Calculated properties

According to DFT-PBEsol, Fe (Im-3m, #229) (pure shear stress on the (123) plane in the [11-1] direction) has an energy increase ΔE relative to the unsheared crystal at 1.4% shear strain of 0.6 meV atom⁻¹, an energy increase ΔE relative to the unsheared crystal at 3.5% shear strain of 3.8 meV atom⁻¹, an energy increase ΔE relative to the unsheared crystal at 7% shear strain of 15.3 meV atom⁻¹, an energy increase ΔE relative to the unsheared crystal at 10.5% shear strain of 33.9 meV atom⁻¹, an energy increase ΔE relative to the unsheared crystal at 14% shear strain of 57.4 meV atom⁻¹ and an energy increase ΔE relative to the unsheared crystal at 17.5% shear strain of 83.8 meV atom⁻¹.

According to DFT-r2SCAN, VC (Fm-3m, #225) (stretched along [100], otherwise unconstrained) (remark: past the first instability in r2SCAN) has a stored elastic energy at 20% elongation of 320.1 meV atom⁻¹ and a stored elastic energy at 22.5% elongation of 370.7 meV atom⁻¹.

At the DFT-r2SCAN level, a periodically ordered alloy containing 1 Te_Mo per 16 Mo lattice sites in Mo (Im-3m, #229) (Mo15Te (Pm-3m), neutral cell, [100] uniaxial tension with lateral and shear stresses relaxed) shows a stored elastic energy at 13.4% elongation of 190.9 meV atom⁻¹, a stored elastic energy at 15% elongation of 225.1 meV atom⁻¹ and a stored elastic energy at 17.5% elongation of 274.6 meV atom⁻¹.

According to DFT-r2SCAN, SiC (P63mc, #186) (6H phase, stretched in the [0001] direction, transverse and shear stresses relaxed) has a stored elastic energy at 15% elongation of 300.6 meV atom⁻¹, a stored elastic energy at 15.7% elongation of 321.0 meV atom⁻¹, a stored elastic energy at 16.2% elongation of 339.0 meV atom⁻¹, a stored elastic energy at 16.9% elongation of 358.1 meV atom⁻¹ and a stored elastic energy at 17.5% elongation of 376.5 meV atom⁻¹.

At the DFT-r2SCAN level, PtCoO2 (R-3m, #166) (delafossite structure, uniaxial tension along [10-10], all other stress components relaxed) shows a stored elastic energy at 1% elongation of 0.9 meV atom⁻¹, a stored elastic energy at 2.5% elongation of 5.7 meV atom⁻¹, a stored elastic energy at 5% elongation of 22.3 meV atom⁻¹, a stored elastic energy at 7.5% elongation of 49.0 meV atom⁻¹, a stored elastic energy at 10% elongation of 84.9 meV atom⁻¹ and a stored elastic energy at 12.5% elongation of 128.6 meV atom⁻¹.

At the DFT-r2SCAN level, Pd2Si (P-62m, #189) (Fe2P prototype, fully relaxed shear in the (0001)[-12-10] slip system) shows an energy increase ΔE relative to the unsheared crystal at 15.4% shear strain of 87.4 meV atom⁻¹, an energy increase ΔE relative to the unsheared crystal at 17.5% shear strain of 106.1 meV atom⁻¹ and an energy increase ΔE relative to the unsheared crystal at 21% shear strain of 133.9 meV atom⁻¹.

At the DFT-r2SCAN level, a periodically ordered alloy containing 1 Te_Ru per 16 Ru lattice sites in Ru (P63/mmc, #194) (neutral Ru15Te supercell, space group P-6m2, uniaxial tension along [0001], all other stress components relaxed) (remark: run without spin, though a magnetic state lies lower at the highest stress) shows a stored elastic energy at 11.2% elongation of 193.2 meV atom⁻¹, a stored elastic energy at 12.5% elongation of 230.1 meV atom⁻¹ and a stored elastic energy at 15% elongation of 294.1 meV atom⁻¹.

At the DFT-r2SCAN level, NaCl (Fm-3m) (in tension along [111], other stresses relaxed) (remark: past the first instability in r2SCAN) shows a stored elastic energy at 22.5% elongation of 124.0 meV atom⁻¹, a stored elastic energy at 25% elongation of 151.8 meV atom⁻¹, a stored elastic energy at 27.5% elongation of 181.8 meV atom⁻¹, a stored elastic energy at 30% elongation of 214.1 meV atom⁻¹, a stored elastic energy at 32.5% elongation of 248.3 meV atom⁻¹ and a stored elastic energy at 35% elongation of 284.3 meV atom⁻¹.

According to DFT-r2SCAN, a periodically ordered alloy containing 1 Be_W per 16 W lattice sites in W (Im-3m, #229) (W15Be (Pm-3m), neutral cell, [100] uniaxial tension with lateral and shear stresses relaxed) has a stored elastic energy at 1% elongation of 1.9 meV atom⁻¹, a stored elastic energy at 2.5% elongation of 11.3 meV atom⁻¹, a stored elastic energy at 5% elongation of 42.2 meV atom⁻¹, a stored elastic energy at 7.5% elongation of 88.1 meV atom⁻¹, a stored elastic energy at 10% elongation of 143.1 meV atom⁻¹ and a stored elastic energy at 12.5% elongation of 202.3 meV atom⁻¹.

At the DFT-r2SCAN level, TiSi2 (P6222) (C40 structure, in shear on (0001) along [-12-10], other stresses relaxed) shows an energy increase ΔE relative to the unsheared crystal at 1.4% shear strain of 0.9 meV atom⁻¹, an energy increase ΔE relative to the unsheared crystal at 3.5% shear strain of 5.4 meV atom⁻¹, an energy increase ΔE relative to the unsheared crystal at 7% shear strain of 21.2 meV atom⁻¹, an energy increase ΔE relative to the unsheared crystal at 10.5% shear strain of 46.5 meV atom⁻¹, an energy increase ΔE relative to the unsheared crystal at 14% shear strain of 79.1 meV atom⁻¹ and an energy increase ΔE relative to the unsheared crystal at 17.5% shear strain of 117.2 meV atom⁻¹.

At the DFT-r2SCAN level, CuBe (Pm-3m) (in tension along [110], other stresses relaxed) (remark: past the first instability in r2SCAN) shows a stored elastic energy at 7.5% elongation of 35.0 meV atom⁻¹, a stored elastic energy at 10% elongation of 60.7 meV atom⁻¹, a stored elastic energy at 12.5% elongation of 92.2 meV atom⁻¹, a stored elastic energy at 15% elongation of 128.4 meV atom⁻¹, a stored elastic energy at 17.5% elongation of 168.5 meV atom⁻¹ and a stored elastic energy at 20% elongation of 211.3 meV atom⁻¹.

According to DFT-PBEsol, Co (P63/mmc, #194) (pure shear stress on the (11-20) plane in the [0001] direction) has an energy increase ΔE relative to the unsheared crystal at 1.4% shear strain of 0.7 meV atom⁻¹, an energy increase ΔE relative to the unsheared crystal at 3.5% shear strain of 4.4 meV atom⁻¹, an energy increase ΔE relative to the unsheared crystal at 7% shear strain of 17.3 meV atom⁻¹ and an energy increase ΔE relative to the unsheared crystal at 10.5% shear strain of 37.1 meV atom⁻¹.